LAK on r2SCAN geometries run on amorphous indium gallium oxide with an atomic In:Ga ratio of 1:1, Ga atom (bonded to 4 O; 3.90 Å from the defect) at interstitial H (charge -1; as H on metal; nearest metals In at 1.8 Å, In at 2.1 Å, In at 3.1 Å, Ga at 3.3 Å and Ga at 3.3 Å) (remark: such values missed their lab check; a learned potential made the glass; usually not the lowest form at this charge; includes a lasting rearrangement of the glass) finished: ⁷¹Ga quadrupole coupling constant (C_Q) = 16.3 MHz
r2SCAN run on amorphous In-Ga oxide (In:Ga = 1:2), Ga atom (bonded to 4 O at 1.81 to 1.87 Å), defect-free, quenched sample 7 (remark: such values missed their lab check; a learned potential made the glass) finished: ⁷¹Ga quadrupole coupling constant (C_Q) = -14.9 MHz, quadrupole asymmetry parameter η = 0.45